{"formula": "MgCNi3", "sg": "Pm-3m", "xc": "LDA", "density of states N(E) averaged over approximately EF ± 0.2 eV [states/eV per atom]": 0.859}